Relaxed structures from a DFT study of these cases, among others:
- a bilayer of GaSe-type Ga2SSe (Se-Ga-Ga-S from the bottom) on GaS in AbbA BaaB stacking; sites lettered from the bottom, anions in capitals, strained to a common lattice
- a bilayer of GaSe-type Ga2SSe (Se-Ga-Ga-S from the bottom) on GaS in AbbA CbbC stacking; sites lettered from the bottom, anions in capitals, strained to a common lattice
- a bilayer of GaSe-type Ga2SSe (Se-Ga-Ga-S from the bottom) on GaS midway between AbbA BaaB and AbbA CbbC stacking; sites lettered from the bottom, anions in capitals, strained to a common lattice
- a bilayer of GaSe-type Ga2SSe (Se-Ga-Ga-S from the bottom) on GaS in AbbA AccA stacking; sites lettered from the bottom, anions in capitals, strained to a common lattice
- a bilayer of GaSe-type Ga2SSe (Se-Ga-Ga-S from the bottom) on GaS sliding from AbbA BaaB to AbbA CbbC stacking; sites lettered from the bottom, anions in capitals, strained to a common lattice
- a bilayer of GaSe-type Ga2SSe (Se-Ga-Ga-S from the bottom) on GaS with its upper layer shifted 1/6 of the cell's long diagonal from AbbA AccA stacking; sites lettered from the bottom, anions in capitals, strained to a common lattice
- a bilayer of GaSe-type Ga2SSe (Se-Ga-Ga-S from the bottom) on GaS with its upper layer shifted 5/12 of the cell's long diagonal from AbbA AccA stacking; sites lettered from the bottom, anions in capitals, strained to a common lattice
- a bilayer of GaSe-type Ga2SSe (Se-Ga-Ga-S from the bottom) on GaS with its upper layer shifted 7/12 of the cell's long diagonal from AbbA AccA stacking; sites lettered from the bottom, anions in capitals, strained to a common lattice

They can include metastable forms, forms that only their symmetry keeps from distorting, and reference structures, such as a clean host or a free molecule. Many lattices were held, and may come from another functional.

A free-standing sheet (4 Ga, 3 S and 1 Se atoms), relaxed in r2SCAN+rVV10:
8
Lattice="3.1336 -1.8092 0 3.1336 1.8092 0 0 0 27" pbc="T T F"
S 0 0 6.926
Ga 2.089 0 7.983
Ga 2.089 0 10.422
S 0 0 11.479
Se 0 0 15.36
Ga 4.178 0 16.584
Ga 4.178 0 19.017
S 0 0 20.074

A free-standing sheet (4 Ga, 3 S and 1 Se atoms), relaxed in r2SCAN+rVV10 with the layers' lateral shift held:
8
Lattice="3.1336 -1.8092 0 3.1336 1.8092 0 0 0 27" pbc="T T F"
S 0.009 0 7.061
Ga 2.097 0 8.118
Ga 2.082 0 10.556
S 6.257 0 11.613
Se 1.055 0 15.226
Ga 5.23 0 16.449
Ga 5.214 0 18.883
S 1.036 0 19.94

A free-standing sheet (4 Ga, 3 S and 1 Se atoms), relaxed in r2SCAN+rVV10:
8
Lattice="3.1336 -1.8092 0 3.1336 1.8092 0 0 0 27" pbc="T T F"
S 0 0 7.23
Ga 2.089 0 8.286
Ga 2.089 0 10.725
S 0 0 11.781
Se 2.089 0 15.058
Ga 0 0 16.28
Ga 0 0 18.713
S 2.089 0 19.771

A free-standing sheet (4 Ga, 3 S and 1 Se atoms), relaxed in r2SCAN+rVV10 with the layers' lateral shift held:
8
Lattice="3.1336 -1.8092 0 3.1336 1.8092 0 0 0 27" pbc="T T F"
S 6.263 0 7.2
Ga 2.085 0 8.257
Ga 2.093 0 10.696
S 0.004 0 11.752
Se 2.607 0 15.087
Ga 0.519 0 16.31
Ga 0.526 0 18.743
S 2.615 0 19.8

A free-standing sheet (4 Ga, 3 S and 1 Se atoms), relaxed in r2SCAN+rVV10 with the layers' lateral shift held:
8
Lattice="3.1336 -1.8092 0 3.1336 1.8092 0 0 0 27" pbc="T T F"
S 6.266 0 7.173
Ga 2.088 0 8.23
Ga 2.091 0 10.669
S 0.001 0 11.725
Se 3.133 0 15.114
Ga 1.043 0 16.337
Ga 1.046 0 18.77
S 3.135 0 19.828

A free-standing sheet (4 Ga, 3 S and 1 Se atoms), relaxed in r2SCAN+rVV10 with the layers' lateral shift held:
8
Lattice="3.1336 -1.8092 0 3.1336 1.8092 0 0 0 27" pbc="T T F"
S 0.002 0 7.2
Ga 2.091 0 8.257
Ga 2.088 0 10.696
S 6.264 0 11.752
Se 3.659 0 15.087
Ga 1.568 0 16.309
Ga 1.565 0 18.743
S 3.654 0 19.8

A free-standing sheet (4 Ga, 3 S and 1 Se atoms), relaxed in r2SCAN+rVV10:
8
Lattice="3.1336 -1.8092 0 3.1336 1.8092 0 0 0 27" pbc="T T F"
S 0 0 7.232
Ga 2.089 0 8.289
Ga 2.089 0 10.728
S 0 0 11.784
Se 4.178 0 15.055
Ga 2.089 0 16.277
Ga 2.089 0 18.711
S 4.178 0 19.768

A free-standing sheet (4 Ga, 3 S and 1 Se atoms), relaxed in r2SCAN+rVV10 with the layers' lateral shift held:
8
Lattice="3.1336 -1.8092 0 3.1336 1.8092 0 0 0 27" pbc="T T F"
S 6.26 0 7.059
Ga 2.082 0 8.116
Ga 2.094 0 10.555
S 0.009 0 11.612
Se 5.213 0 15.227
Ga 3.128 0 16.451
Ga 3.141 0 18.884
S 5.231 0 19.941

A free-standing sheet (4 Ga, 3 S and 1 Se atoms), relaxed in rev-vdW-DF2:
8
Lattice="3.1562 -1.8223 0 3.1562 1.8223 0 0 0 27" pbc="T T F"
S 0 0 6.917
Ga 2.104 0 7.989
Ga 2.104 0 10.444
S 0 0 11.519
Se 0 0 15.315
Ga 4.208 0 16.561
Ga 4.208 0 19.011
S 0 0 20.084

A free-standing sheet (4 Ga, 3 S and 1 Se atoms), relaxed in rev-vdW-DF2 with the layers' lateral shift held:
8
Lattice="3.1562 -1.8223 0 3.1562 1.8223 0 0 0 27" pbc="T T F"
S 0.011 0 7.047
Ga 2.115 0 8.12
Ga 2.095 0 10.575
S 6.3 0 11.649
Se 1.065 0 15.185
Ga 5.27 0 16.431
Ga 5.249 0 18.88
S 1.041 0 19.954

A free-standing sheet (4 Ga, 3 S and 1 Se atoms), relaxed in rev-vdW-DF2:
8
Lattice="3.1562 -1.8223 0 3.1562 1.8223 0 0 0 27" pbc="T T F"
S 0 0 7.202
Ga 2.104 0 8.274
Ga 2.104 0 10.73
S 0 0 11.804
Se 2.104 0 15.03
Ga 0 0 16.275
Ga 0 0 18.725
S 2.104 0 19.799

A free-standing sheet (4 Ga, 3 S and 1 Se atoms), relaxed in rev-vdW-DF2 with the layers' lateral shift held:
8
Lattice="3.1562 -1.8223 0 3.1562 1.8223 0 0 0 27" pbc="T T F"
S 6.307 0 7.183
Ga 2.099 0 8.255
Ga 2.109 0 10.711
S 0.006 0 11.785
Se 2.625 0 15.05
Ga 0.521 0 16.295
Ga 0.531 0 18.745
S 2.635 0 19.818

A free-standing sheet (4 Ga, 3 S and 1 Se atoms), relaxed in rev-vdW-DF2 with the layers' lateral shift held:
8
Lattice="3.1562 -1.8223 0 3.1562 1.8223 0 0 0 27" pbc="T T F"
S 6.31 0 7.163
Ga 2.102 0 8.236
Ga 2.107 0 10.691
S 0.001 0 11.765
Se 3.155 0 15.069
Ga 1.049 0 16.314
Ga 1.054 0 18.764
S 3.158 0 19.838

A free-standing sheet (4 Ga, 3 S and 1 Se atoms), relaxed in rev-vdW-DF2 with the layers' lateral shift held:
8
Lattice="3.1562 -1.8223 0 3.1562 1.8223 0 0 0 27" pbc="T T F"
S 0.003 0 7.192
Ga 2.107 0 8.265
Ga 2.102 0 10.72
S 6.308 0 11.794
Se 3.688 0 15.04
Ga 1.58 0 16.285
Ga 1.575 0 18.735
S 3.679 0 19.809

A free-standing sheet (4 Ga, 3 S and 1 Se atoms), relaxed in rev-vdW-DF2:
8
Lattice="3.1562 -1.8223 0 3.1562 1.8223 0 0 0 27" pbc="T T F"
S 0 0 7.225
Ga 2.104 0 8.298
Ga 2.104 0 10.753
S 0 0 11.827
Se 4.208 0 15.008
Ga 2.104 0 16.252
Ga 2.104 0 18.702
S 4.208 0 19.776

A free-standing sheet (4 Ga, 3 S and 1 Se atoms), relaxed in rev-vdW-DF2 with the layers' lateral shift held:
8
Lattice="3.1562 -1.8223 0 3.1562 1.8223 0 0 0 27" pbc="T T F"
S 6.303 0 7.047
Ga 2.095 0 8.12
Ga 2.112 0 10.575
S 0.012 0 11.649
Se 5.248 0 15.185
Ga 3.148 0 16.431
Ga 3.166 0 18.881
S 5.271 0 19.954

A free-standing sheet (4 Ga, 3 S and 1 Se atoms), relaxed in optB86b-vdW:
8
Lattice="3.1487 -1.8179 0 3.1487 1.8179 0 0 0 27" pbc="T T F"
S 0 0 6.919
Ga 2.099 0 7.994
Ga 2.099 0 10.445
S 0 0 11.522
Se 0 0 15.311
Ga 4.198 0 16.561
Ga 4.198 0 19.006
S 0 0 20.082

A free-standing sheet (4 Ga, 3 S and 1 Se atoms), relaxed in optB86b-vdW with the layers' lateral shift held:
8
Lattice="3.1487 -1.8179 0 3.1487 1.8179 0 0 0 27" pbc="T T F"
S 0.012 0 7.049
Ga 2.111 0 8.125
Ga 2.089 0 10.576
S 6.284 0 11.653
Se 1.063 0 15.181
Ga 5.258 0 16.43
Ga 5.236 0 18.875
S 1.037 0 19.951

A free-standing sheet (4 Ga, 3 S and 1 Se atoms), relaxed in optB86b-vdW:
8
Lattice="3.1487 -1.8179 0 3.1487 1.8179 0 0 0 27" pbc="T T F"
S 0 0 7.201
Ga 2.099 0 8.277
Ga 2.099 0 10.728
S 0 0 11.805
Se 2.099 0 15.03
Ga 0 0 16.277
Ga 0 0 18.723
S 2.099 0 19.799

A free-standing sheet (4 Ga, 3 S and 1 Se atoms), relaxed in optB86b-vdW with the layers' lateral shift held:
8
Lattice="3.1487 -1.8179 0 3.1487 1.8179 0 0 0 27" pbc="T T F"
S 6.292 0 7.183
Ga 2.093 0 8.258
Ga 2.105 0 10.709
S 0.006 0 11.786
Se 2.618 0 15.048
Ga 0.519 0 16.296
Ga 0.53 0 18.742
S 2.629 0 19.818

A free-standing sheet (4 Ga, 3 S and 1 Se atoms), relaxed in optB86b-vdW with the layers' lateral shift held:
8
Lattice="3.1487 -1.8179 0 3.1487 1.8179 0 0 0 27" pbc="T T F"
S 6.295 0 7.163
Ga 2.097 0 8.238
Ga 2.102 0 10.69
S 0.001 0 11.766
Se 3.148 0 15.068
Ga 1.047 0 16.316
Ga 1.051 0 18.762
S 3.15 0 19.838

A free-standing sheet (4 Ga, 3 S and 1 Se atoms), relaxed in optB86b-vdW with the layers' lateral shift held:
8
Lattice="3.1487 -1.8179 0 3.1487 1.8179 0 0 0 27" pbc="T T F"
S 0.004 0 7.19
Ga 2.103 0 8.266
Ga 2.097 0 10.717
S 6.292 0 11.793
Se 3.679 0 15.041
Ga 1.577 0 16.288
Ga 1.57 0 18.734
S 3.67 0 19.811

A free-standing sheet (4 Ga, 3 S and 1 Se atoms), relaxed in optB86b-vdW:
8
Lattice="3.1487 -1.8179 0 3.1487 1.8179 0 0 0 27" pbc="T T F"
S 0 0 7.222
Ga 2.099 0 8.297
Ga 2.099 0 10.749
S 0 0 11.825
Se 4.198 0 15.01
Ga 2.099 0 16.257
Ga 2.099 0 18.703
S 4.198 0 19.779

A free-standing sheet (4 Ga, 3 S and 1 Se atoms), relaxed in optB86b-vdW with the layers' lateral shift held:
8
Lattice="3.1487 -1.8179 0 3.1487 1.8179 0 0 0 27" pbc="T T F"
S 6.287 0 7.048
Ga 2.089 0 8.123
Ga 2.108 0 10.574
S 0.012 0 11.651
Se 5.235 0 15.183
Ga 3.14 0 16.431
Ga 3.159 0 18.877
S 5.259 0 19.953

A free-standing sheet (4 Ga, 3 S and 1 Se atoms), relaxed in LDA:
8
Lattice="3.0955 -1.7872 0 3.0955 1.7872 0 0 0 27" pbc="T T F"
S 0 0 6.997
Ga 2.064 0 8.059
Ga 2.064 0 10.47
S 0 0 11.533
Se 0 0 15.305
Ga 4.127 0 16.536
Ga 4.127 0 18.941
S 0 0 20.003

A free-standing sheet (4 Ga, 3 S and 1 Se atoms), relaxed in LDA with the layers' lateral shift held:
8
Lattice="3.0955 -1.7872 0 3.0955 1.7872 0 0 0 27" pbc="T T F"
S 0.007 0 7.131
Ga 2.071 0 8.193
Ga 2.057 0 10.603
S 6.183 0 11.667
Se 1.04 0 15.171
Ga 5.165 0 16.403
Ga 5.152 0 18.807
S 1.025 0 19.87

A free-standing sheet (4 Ga, 3 S and 1 Se atoms), relaxed in LDA:
8
Lattice="3.0955 -1.7872 0 3.0955 1.7872 0 0 0 27" pbc="T T F"
S 0 0 7.327
Ga 2.064 0 8.389
Ga 2.064 0 10.8
S 0 0 11.864
Se 2.064 0 14.975
Ga 0 0 16.206
Ga 0 0 18.611
S 2.064 0 19.673

A free-standing sheet (4 Ga, 3 S and 1 Se atoms), relaxed in LDA with the layers' lateral shift held:
8
Lattice="3.0955 -1.7872 0 3.0955 1.7872 0 0 0 27" pbc="T T F"
S 6.185 0 7.296
Ga 2.058 0 8.358
Ga 2.069 0 10.77
S 0.006 0 11.834
Se 2.574 0 15.005
Ga 0.51 0 16.236
Ga 0.522 0 18.641
S 2.585 0 19.704

A free-standing sheet (4 Ga, 3 S and 1 Se atoms), relaxed in LDA with the layers' lateral shift held:
8
Lattice="3.0955 -1.7872 0 3.0955 1.7872 0 0 0 27" pbc="T T F"
S 6.189 0 7.269
Ga 2.061 0 8.331
Ga 2.066 0 10.742
S 0.002 0 11.806
Se 3.094 0 15.033
Ga 1.029 0 16.264
Ga 1.034 0 18.669
S 3.097 0 19.732

A free-standing sheet (4 Ga, 3 S and 1 Se atoms), relaxed in LDA with the layers' lateral shift held:
8
Lattice="3.0955 -1.7872 0 3.0955 1.7872 0 0 0 27" pbc="T T F"
S 0.003 0 7.307
Ga 2.066 0 8.369
Ga 2.062 0 10.78
S 6.187 0 11.844
Se 3.616 0 14.995
Ga 1.549 0 16.226
Ga 1.545 0 18.631
S 3.608 0 19.693

A free-standing sheet (4 Ga, 3 S and 1 Se atoms), relaxed in LDA:
8
Lattice="3.0955 -1.7872 0 3.0955 1.7872 0 0 0 27" pbc="T T F"
S 0 0 7.339
Ga 2.064 0 8.401
Ga 2.064 0 10.812
S 0 0 11.876
Se 4.127 0 14.963
Ga 2.064 0 16.193
Ga 2.064 0 18.598
S 4.127 0 19.661

A free-standing sheet (4 Ga, 3 S and 1 Se atoms), relaxed in LDA with the layers' lateral shift held:
8
Lattice="3.0955 -1.7872 0 3.0955 1.7872 0 0 0 27" pbc="T T F"
S 6.185 0 7.128
Ga 2.058 0 8.19
Ga 2.068 0 10.601
S 0.007 0 11.665
Se 5.153 0 15.174
Ga 3.091 0 16.405
Ga 3.101 0 18.81
S 5.165 0 19.872

A free-standing sheet (4 Ga, 3 S and 1 Se atoms), relaxed in r2SCAN+rVV10 with the layers' lateral shift held:
8
Lattice="3.1336 -1.8092 0 3.1336 1.8092 0 0 0 27" pbc="T T F"
S 3.133 1.801 7.127
Ga 2.088 -0.008 8.184
Ga 2.09 0.006 10.623
S 3.134 -1.8 11.679
Se 3.133 0.44 15.159
Ga 1.043 0.444 16.383
Ga 1.045 0.463 18.816
S 3.135 0.462 19.873
